DFT results

Within DFT-PBE, the (100) surface of SiGe (Pnma) (16.3 Å film, hydrogen-capped) is found to have a distance between the film's outermost nuclei other than H of 13.83 Å and a shortest distance between two atoms other than H of 2.374 Å.

Within DFT-PBEsol, the (11-20) surface plane of hexagonal diamond Si (P63/mmc) (H-terminated 7.6 Å slab) is found to have a distance between the film's outermost nuclei other than H of 5.710 Å and a shortest distance between two atoms other than H of 2.344 Å.